DFT results

In-Ga-Zn oxide (amorphous, 2:1:2 metal atomic ratio), O atom (bonded to 1 In, 1 Ga and 2 Zn at 1.84 to 2.39 Å), defect-free, quenched sample 6 | LAK on r2SCAN geometries (remark: such values missed their lab check; a learned potential made the glass) | C_Q (e²qQ/h) of ¹⁷O: 4.11 MHz
amorphous Ga-Zn oxide (Ga:Zn = 1:1), O atom (bonded to 3 Ga; 4.00 Å from the defect) at interstitial H (charge +1; as a hydroxyl; nearest metals Zn at 2.3 Å, Zn at 2.4 Å, Zn at 2.4 Å, Zn at 2.6 Å and Ga at 3.6 Å) | DFT (r2SCAN) (remark: such values missed their lab check; a learned potential made the glass) | C_Q (e²qQ/h) of ¹⁷O: 4.83 MHz | η (EFG): 0.38
amorphous In-Zn oxide (In:Zn = 1:5), O atom (bonded to 1 In and 3 Zn; 3.36 Å from the defect) at an O vacancy holding two H (charge +2; as one H on metal and a hydroxyl; the missing O was bonded to 2 In and 2 Zn; nearest metals Zn at 1.9 Å, Zn at 1.9 Å, In at 2.6 Å, In at 2.9 Å and Zn at 3.3 Å) | DFT (r2SCAN) (remark: such values missed their lab check; a learned potential made the glass) | C_Q (e²qQ/h) of ¹⁷O: -1.94 MHz | η (EFG): 0.59
In-Ga-Zn oxide (amorphous, 4:1:1 metal atomic ratio), O atom (bonded to 2 In and 1 Ga; 3.93 Å from the defect) at interstitial H (charge -1; as H on metal; nearest metals Ga at 1.6 Å, In at 2.8 Å, In at 3.1 Å, In at 3.3 Å and Ga at 3.3 Å) | LAK on r2SCAN geometries (remark: such values missed their lab check; a learned potential made the glass; usually not the lowest form at this charge) | C_Q (e²qQ/h) of ¹⁷O: 3.63 MHz
amorphous In-Ga oxide (In:Ga = 1:1), O atom (bonded to 1 In and 2 Ga; 3.84 Å from the defect) (the lower in coupling of 2 such) at an O vacancy with one H 2.4 Å away (charge -1; as H on metal; the missing O was bonded to 1 In and 2 Ga; the metals nearest to the vacant site are Ga at 1.3 Å, In at 1.9 Å, Ga at 2.2 Å, Ga at 3.6 Å and In at 3.6 Å) | DFT (r2SCAN) (remark: such values missed their lab check; a learned potential made the glass; metals trap two of the electrons, and in HSE06 such forms are almost never as stable as charge +1) | C_Q (e²qQ/h) of ¹⁷O: 4.79 MHz | η (EFG): 0.80
amorphous In-Zn mixed oxide with a molar In-to-Zn ratio of 1:3, O atom (bonded to 1 In and 3 Zn; 3.93 Å from the defect) at an O vacancy (charge +2; the missing O was bonded to 4 Zn; nearest metals Zn at 1.9 Å, Zn at 2.1 Å, Zn at 2.4 Å, Zn at 2.9 Å and Zn at 2.9 Å) | HSE06 on r2SCAN geometries (remark: such values missed their lab check; a learned potential made the glass) | C_Q (e²qQ/h) of ¹⁷O: -1.53 MHz
amorphous In-Ga-Zn oxide (In:Ga:Zn = 1:2:1), O atom (bonded to 1 In and 2 Ga; 3.30 Å from the defect) at an O vacancy with one H 3.5 Å away (charge -1; as H on metal; the missing O was bonded to 1 In and 2 Ga; the metals nearest to the vacant site are In at 1.5 Å, Ga at 1.7 Å, In at 2.6 Å, Ga at 2.9 Å and Ga at 3.2 Å) | LAK on r2SCAN geometries (remark: such values missed their lab check; a learned potential made the glass; metals trap two of the electrons, and in HSE06 such forms are almost never as stable as charge +1) | C_Q (e²qQ/h) of ¹⁷O: 5.25 MHz
amorphous In-Ga-Zn oxide (In:Ga:Zn = 2:3:1), O atom (bonded to 3 In and 1 Zn at 2.01 to 2.17 Å), defect-free, quenched sample 5 | LAK on r2SCAN geometries (remark: such values missed their lab check; a learned potential made the glass) | C_Q (e²qQ/h) of ¹⁷O: 0.90 MHz
In-Ga-Zn oxide (amorphous, 1:3:6 metal atomic ratio), O atom (of a hydroxyl; neighbours Ga at 1.93 Å (which has 4 O), Ga at 1.98 Å (4 O); H at 0.975 Å; 0.98 Å from the defect) at interstitial H (charge +1; as a hydroxyl; nearest metals Ga at 2.4 Å, Ga at 2.5 Å, Zn at 2.8 Å, In at 3.4 Å and Zn at 3.5 Å) | DFT (r2SCAN) (remark: such values missed their lab check; a learned potential made the glass) | C_Q (e²qQ/h) of ¹⁷O: 6.87 MHz | η (EFG): 0.79
amorphous In-Zn mixed oxide with a molar In-to-Zn ratio of 2:1, O atom (bonded to 4 In; 2.98 Å from the defect) at interstitial H (charge -1; as H on metal; nearest metals In at 1.9 Å, In at 2.0 Å, Zn at 2.9 Å, In at 3.1 Å and In at 3.1 Å) | HSE06 on r2SCAN geometries (remark: such values missed their lab check; a learned potential made the glass; usually not the lowest form at this charge; the sign means little, as η is near 1) | C_Q (e²qQ/h) of ¹⁷O: 1.88 MHz
In$_{2}$O$_{3}$ in the amorphous phase, O atom (bonded to 3 In at 2.05 to 2.22 Å), defect-free, quenched sample 6 | LAK on r2SCAN geometries (remark: such values missed their lab check; a learned potential made the glass) | C_Q (e²qQ/h) of ¹⁷O: 3.81 MHz
amorphous In-Ga mixed oxide with a molar In-to-Ga ratio of 1:2, O atom (bonded to 4 In at 2.13 to 2.34 Å), defect-free, quenched sample 6 | r2SCAN with semicore states (remark: such values missed their lab check; a learned potential made the glass) | C_Q (e²qQ/h) of ¹⁷O: -3.04 MHz
amorphous In-Ga-Zn oxide (In:Ga:Zn = 3:1:1), O atom (bonded to 2 In and 1 Ga; to 3 In and 1 Ga without the defect; 2.47 Å from the defect) at an O vacancy holding two H (charge +2; as one H on metal and a hydroxyl; the missing O was bonded to 4 In; nearest metals In at 2.1 Å, In at 2.5 Å, In at 2.6 Å, In at 3.1 Å and In at 3.7 Å) | DFT (r2SCAN) (remark: such values missed their lab check; a learned potential made the glass) | C_Q (e²qQ/h) of ¹⁷O: 4.99 MHz | η (EFG): 0.36
amorphous In-Zn mixed oxide with a molar In-to-Zn ratio of 1:2, O atom (bonded to 4 Zn; 3.71 Å from the defect) at interstitial H (charge -1; as a hydroxyl; nearest metals Zn at 2.5 Å, Zn at 2.7 Å, In at 2.8 Å, Zn at 2.8 Å and In at 3.1 Å) | LAK on r2SCAN geometries (remark: such values missed their lab check; a learned potential made the glass; it may ionize in a larger cell; metals trap two of the electrons, and in HSE06 such forms are almost never as stable as charge +1; includes a lasting rearrangement of the glass) | C_Q (e²qQ/h) of ¹⁷O: -1.11 MHz
amorphous Ga-Zn mixed oxide with a molar Ga-to-Zn ratio of 2:1, O atom (bonded to 2 Ga; 1.65 Å from the defect) at interstitial H (charge +1; as a hydroxyl; nearest metals Zn at 2.3 Å, Ga at 2.4 Å, Zn at 2.5 Å, Ga at 2.7 Å and Ga at 3.2 Å) | LAK on r2SCAN geometries (remark: such values missed their lab check; a learned potential made the glass; includes a lasting rearrangement of the glass) | C_Q (e²qQ/h) of ¹⁷O: -3.92 MHz
amorphous In-Ga-Zn oxide (In:Ga:Zn = 2:1:3), O atom (neighbours Ga at 1.90 Å (which has 4 O), Zn at 1.91 Å (4 O), In at 2.08 Å (5 O); 3.68 Å from the defect) at interstitial H (charge -1; as H on metal; nearest metals Zn at 1.7 Å, Ga at 1.8 Å, In at 2.6 Å, Ga at 3.0 Å and Zn at 3.0 Å) | HSE06 on r2SCAN geometries (remark: such values missed their lab check; a learned potential made the glass; usually not the lowest form at this charge) | C_Q (e²qQ/h) of ¹⁷O: 4.59 MHz | η (EFG): 0.11
amorphous In-Zn mixed oxide with a molar In-to-Zn ratio of 5:1, O atom (bonded to 4 In; 2.97 Å from the defect) at an O vacancy holding two H (charge 0; as two H on metals; the missing O was bonded to 3 In; nearest metals In at 1.8 Å, In at 2.2 Å, In at 2.3 Å, In at 3.1 Å and In at 3.3 Å) | HSE06 on r2SCAN geometries (remark: such values missed their lab check; a learned potential made the glass; includes a lasting rearrangement of the glass) | C_Q (e²qQ/h) of ¹⁷O: -3.20 MHz
In-Ga-Zn oxide (amorphous, 3:2:1 metal atomic ratio), O atom (bonded to 4 In at 2.13 to 2.30 Å), defect-free, quenched sample 3 | LAK on r2SCAN geometries (remark: such values missed their lab check; a learned potential made the glass) | C_Q (e²qQ/h) of ¹⁷O: -1.51 MHz
amorphous Ga-Zn mixed oxide with a molar Ga-to-Zn ratio of 1:5, O atom (bonded to 4 Zn; 2.72 Å from the defect) at interstitial H (charge -1; as a hydroxyl; nearest metals Zn at 2.3 Å, Zn at 2.3 Å, Zn at 2.4 Å, Zn at 2.6 Å and Zn at 2.9 Å) | HSE06 on r2SCAN geometries (remark: such values missed their lab check; a learned potential made the glass; it may ionize in a larger cell; metals trap two of the electrons, and in HSE06 such forms are almost never as stable as charge +1; includes a lasting rearrangement of the glass; the sign means little, as η is near 1) | C_Q (e²qQ/h) of ¹⁷O: 1.93 MHz
In-Ga-Zn oxide (amorphous, 1:4:1 metal atomic ratio), O atom (bonded to 2 Ga and 1 Zn; 3.93 Å from the defect) at interstitial H (charge +1; as a hydroxyl; nearest metals Ga at 2.2 Å, Zn at 2.4 Å, Ga at 2.7 Å, In at 2.8 Å and In at 2.9 Å) | HSE06 on r2SCAN geometries (remark: such values missed their lab check; a learned potential made the glass) | C_Q (e²qQ/h) of ¹⁷O: 5.24 MHz
amorphous Ga2O3, O atom (bonded to 3 Ga; 3.25 Å from the defect) at an O vacancy (charge +2; the missing O was bonded to 3 Ga; nearest metals Ga at 1.6 Å, Ga at 2.5 Å, Ga at 2.7 Å, Ga at 3.2 Å and Ga at 3.3 Å) | HSE06 on r2SCAN geometries (remark: such values missed their lab check; a learned potential made the glass) | C_Q (e²qQ/h) of ¹⁷O: 5.48 MHz
a-InGaZnO$_{4}$ at a low density of 5.53 g/cm³, O atom (bonded to 1 In and 3 Zn; 2.79 Å from the defect) at an O vacancy with one H 4.3 Å away (charge +1; as H on metal; the missing O was bonded to 3 Ga and 1 Zn; the metals nearest to the vacant site are Ga at 2.1 Å, Zn at 2.2 Å, Ga at 2.4 Å, Ga at 2.5 Å and Ga at 3.1 Å) | LAK on r2SCAN geometries (remark: such values missed their lab check; a learned potential made the glass; the structure isn't a minimum in HSE06) | C_Q (e²qQ/h) of ¹⁷O: -1.92 MHz
amorphous In-Ga mixed oxide with a molar In-to-Ga ratio of 3:1, O atom (bonded to 4 In at 2.18 to 2.23 Å), defect-free, quenched sample 7 | r2SCAN with semicore states (remark: such values missed their lab check; a learned potential made the glass) | C_Q (e²qQ/h) of ¹⁷O: 2.61 MHz
amorphous In-Ga mixed oxide with a molar In-to-Ga ratio of 2:1, O atom (bonded to 3 In at 2.08 to 2.19 Å), defect-free, quenched sample 8 | LAK on r2SCAN geometries (remark: such values missed their lab check; a learned potential made the glass) | C_Q (e²qQ/h) of ¹⁷O: 2.29 MHz
amorphous In-Ga oxide (In:Ga = 1:5), O atom (bonded to 1 In and 2 Ga at 1.80 to 2.08 Å), defect-free, quenched sample 5 | r2SCAN with semicore states (remark: such values missed their lab check; a learned potential made the glass) | C_Q (e²qQ/h) of ¹⁷O: 5.36 MHz
amorphous In-Zn mixed oxide with a molar In-to-Zn ratio of 1:1, O atom (bonded to 3 In and 1 Zn; 2.89 Å from the defect) at an O vacancy holding two H (charge 0; as two H on metals; the missing O was bonded to 2 In and 2 Zn; nearest metals Zn at 2.0 Å, In at 2.1 Å, Zn at 2.5 Å, In at 2.7 Å and In at 3.4 Å) | LAK on r2SCAN geometries (remark: such values missed their lab check; a learned potential made the glass; the structure isn't a minimum in HSE06; the sign means little, as η is near 1) | C_Q (e²qQ/h) of ¹⁷O: -2.01 MHz
amorphous In-Ga-Zn oxide (In:Ga:Zn = 4:2:3), O atom (bonded to 2 In and 2 Zn; 3.34 Å from the defect) at an O vacancy with one H 2.2 Å away (charge -1; as H on metal; the missing O was bonded to 2 In and 2 Ga; the metals nearest to the vacant site are In at 1.5 Å, Zn at 1.7 Å, In at 2.3 Å, Ga at 2.8 Å and Ga at 3.7 Å) | LAK on r2SCAN geometries (remark: such values missed their lab check; a learned potential made the glass; metals trap two of the electrons, and in HSE06 such forms are almost never as stable as charge +1) | C_Q (e²qQ/h) of ¹⁷O: -1.53 MHz
amorphous In-Ga-Zn oxide (In:Ga:Zn = 1:3:2), O atom (bonded to 2 Ga and 1 Zn; 3.21 Å from the defect) at interstitial H (charge -1; as H on metal; nearest metals Ga at 1.8 Å, Zn at 1.8 Å, Zn at 2.8 Å, In at 2.9 Å and Ga at 3.1 Å) | DFT (r2SCAN) (remark: such values missed their lab check; a learned potential made the glass; usually not the lowest form at this charge; the sign means little, as η is near 1) | C_Q (e²qQ/h) of ¹⁷O: 4.91 MHz | η (EFG): 1
amorphous Ga-Zn mixed oxide with a molar Ga-to-Zn ratio of 1:2, O atom (bonded to 2 Ga and 1 Zn at 1.83 to 1.95 Å), defect-free, quenched sample 7 | r2SCAN with semicore states (remark: such values missed their lab check; a learned potential made the glass) | C_Q (e²qQ/h) of ¹⁷O: 4.16 MHz